Simulation summary

formula & space group & system & method & band gap of the r2SCAN run from which G0W0 starts [eV] \\
\hline
Sr2CeMnO6 & P2_1/c, monoclinic & start: r²SCAN & DFT (r²SCAN) & 2.44 \\